First-principles data

| Crystal | Space group | Functional | Formation energy [eV per atom] |
|---|---|---|---|
| HfNbSnS₆ | Cm, #8 | r2SCAN+D3(BJ) | -1.18 |